Calculated properties

With MACE-MPA-0 (machine-learned potential), we obtain for ZrSrSe$_{3}$ (Pnma) (under uniaxial strain of +1% in the [001] direction) an E$_{strain}$ of 0.516 meV per atom and a stress along the uniaxial loading direction (positive for tension) of 0.622 GPa.

With MGGAC, we obtain for YLiO$_{2}$ (P4/nmm) (using the LiBiO$_{2}$ cell parameters) an optical transition energy (median) of 8.989 eV.